Simulation summary

## diamond cubic Si [Fd-3m], Sn on Si's site next to interstitial Co, charge +1, spin 1, about C2v symmetry, nucleus: Co with 9 Si at 2.40 to 2.77 Å and 1 Sn at 2.85 Å, part of the defect and with the most spin
HSE06 hybrid DFT results
remark: not checked against measurements
⁵⁹Co nuclear quadrupole coupling constant: -10.8 MHz
electric field gradient asymmetry parameter: 0.12

## HfZrO4 [Pc], Co on Hf's site, polar orthorhombic phase, Hf and Zr in alternate (001) planes, charge -2, spin 3/2, about C1 symmetry, nucleus: Co with 6 O at 2.08 to 2.28 Å, part of the defect and with the most spin
DD-PBE0 on HSE06 geometries results
remark: not checked against measurements
⁵⁹Co nuclear quadrupole coupling constant: -63.8 MHz

## rutile TiO2 [P42/mnm], Co on Ti's site, charge -2, spin 3/2, about D2h symmetry, nucleus: Co with 6 O at 2.05 to 2.08 Å, part of the defect and with the most spin
DD-PBE0 on HSE06 geometries results
remark: not checked against measurements
⁵⁹Co nuclear quadrupole coupling constant: -103 MHz